DFT results

r²SCAN+D3(BJ)+SOC gives VMoSSe3 (P3m1) (remark: doubtful: the gap is so narrow that the bands may be crossed or inverted) a calculated bandgap of 0.06 eV.
OFR2 predicts that Bi2Sb2S3Te3 (R-3m, No. 166) (sheared by +4.5% between the [1-100] and [0001] axes) has a calculated bandgap of 0.00 eV.
HSEsol gives In2Ga2AsP2Sb (P2, No. 3) (at p = 2 GPa) a calculated bandgap of 0.61 eV.
hybrid DFT (HSE06) predicts that Mg7Se2Te5 (R3m, No. 160) has a calculated bandgap of 2.71 eV.
AM05 predicts that BaCaSiS4 (P21/m, No. 11) has a calculated bandgap of 2.60 eV.
SG4 gives Ba2Sc2Ag2Te5Se (Amm2, No. 38) a calculated bandgap of 0.25 eV.
TASK gives Al2SSe2 (C2/m) a calculated bandgap of 2.36 eV.
DFT (LDA) predicts that Ca2CuPt3 (R-3m, No. 166) has a calculated bandgap of 0.00 eV.
hybrid DFT (HSE06) gives CaMgSe2 (Cmcm, No. 63) (lattice parameters set to CaMgS2 values) a calculated bandgap of 3.22 eV.
hybrid DFT (HSE06) gives Y2SiSe (P4/mmm) (on the lattice of Sc2SiSe) a calculated bandgap of 0.00 eV.
HISS gives Ta3Ga (Pm-3n, No. 223) a calculated bandgap of 0.00 eV.
HISS+SOC predicts that AgCuSc2Se4 (I-42m, No. 121) (uniaxial strain ∥ [001]: +1.5%, transverse dimensions constant) has a calculated bandgap of 2.66 eV.
DFT (PBEsol) gives c-boron nitride (sheared by +0.75% between the [110] and [001] axes) a calculated bandgap of 4.27 eV. In experiments on unstrained BN (zincblende, F-43m), the band gap is 6.36 eV (298 K).
PBEsol+D3(BJ) gives InGa2AlSb4 (I-4, No. 82) (uniaxial [110] strain of +1%) a calculated bandgap of 0.18 eV.
hybrid DFT (HSE06) gives Hf2Ta2Al3 (P6/mmm, No. 191) a calculated bandgap of 0.00 eV.
hybrid DFT (HSE06) gives Ta2V3Re (R-3m, No. 166) a calculated bandgap of 0.00 eV.
rMS-RPBEl gives NaRhCl6 (R-3) a calculated bandgap of 0.00 eV.
hybrid DFT (HSE06) predicts that Fe7Al2 (P-3m1, No. 164) (+3.6% biaxial strain in (0001), no Poisson relaxation) has a calculated bandgap of 0.00 eV.
r²SCAN+D3(BJ)-ATM+SOC gives Ru2CuAl3 (P3m1) a calculated bandgap of 0.00 eV.
DSH gives Sc2InAlN4 (P2/m, No. 10) a calculated bandgap of 2.94 eV.
HISS predicts that Al3GaP2As2 (Amm2) has a calculated bandgap of 2.18 eV.
DFT (PBEsol) gives LiAgZnBr4 (I-4, No. 82) a calculated bandgap of 2.62 eV.
DFT (PBEsol) gives Sr6GeO8 (Fm-3m, No. 225) a calculated bandgap of 1.73 eV.
M11 predicts that HgZn2S2Se (Imm2, No. 44) has a calculated bandgap of 6.20 eV.
hybrid DFT (HSE06) gives NaAg2BiBr3Cl3 (P1) a calculated bandgap of 3.69 eV.
DFT (PBEsol) gives TiCu2Si (F-43m, No. 216) a calculated bandgap of 0.00 eV.
DD-r²SCANH predicts that LiCd2InTe4 (I-42m, No. 121) has a calculated bandgap of 2.28 eV.
DFT (LDA) gives B2 PdAl (Pm-3m) (+2.25% shear strain between [110] and [001]) a calculated bandgap of 0.00 eV.
DFT (PBEsol) predicts that Sr3Al2As4 (C2/c, No. 15) (at p = 1.5 GPa) has a calculated bandgap of 1.04 eV.
HISS gives PtRhCuAl3 (Pmm2, No. 25) a calculated bandgap of 0.00 eV.
hybrid DFT (HSE06) gives K2Mg2PSb (P4mm, No. 99) a calculated bandgap of 1.82 eV.
hybrid DFT (HSE06) gives Ca2NH (P-3m1) a calculated bandgap of 2.56 eV.